DFT (r2SCAN) gives Li on Al's site in α-Al2O3 (R-3c) (net spin 1 μB at charge +1 and 0 μB at charge 0) (remark: the spin is unsure) a configuration coordinate displacement ΔQ for the +1/0 transition of 1.36 amu^½ Å and a maximum atomic displacement between charge states +1 and 0 of 0.14 Å.